{"formula": "Ti0.048Pt0.952Se2", "sg": "P-3m1, trigonal", "case": "disordered solid solution", "xc": "r²SCAN+rVV10", "volume [Å³/atom]": 22}
{"formula": "Ba2CaUO6", "sg": "C2/m, monoclinic", "case": "missing U atom (v_U)", "xc": "r²SCAN with HSE06 band edges", "remark": "further charges may be stable", "transition level above valence band (+4/+3) [eV]": 0.17, "transition level below conduction band (+4/+3) [eV]": 3.94, "transition level above valence band (+3/+2) [eV]": 1.01, "transition level below conduction band (+3/+2) [eV]": 3.10, "transition level above valence band (+2/0) [eV]": 2.01, "transition level below conduction band (+2/0) [eV]": 2.10}
{"formula": "monoclinic HfO2", "case": "C-vacancy pair (C_O–v_O)", "xc": "HSE06", "net spin moment (charge +4) [μB]": 0, "net spin moment (charge 0) [μB]": 0, "net spin moment (charge -1) [μB]": 1, "net spin moment (charge -2) [μB]": 0}
{"formula": "Y5In3", "sg": "P63/mcm, hexagonal", "case": "(10-11)-oriented surface, Y-terminated, with In beneath", "xc": "r2SCAN", "tensile surface stress averaged over directions [N/m]": 0.2}